First-principles data

## Zr2PdAuCu2In2 (P-4m2)
MACE-MPA-0 (machine-learned potential) results
V/N: 18.0 Å^3/atom

## monoclinic BiSbTe2Br2 (#6)
r2SCAN+D3(BJ) results
V/N: 34.3 Å^3/atom